Calculations on Va(Zn)× in MnNi2Zn (Fm-3m) (32-atom cell, μ_i = μ_i(pure element)) with DFT-r2SCAN yield an E_f of 2.39 eV.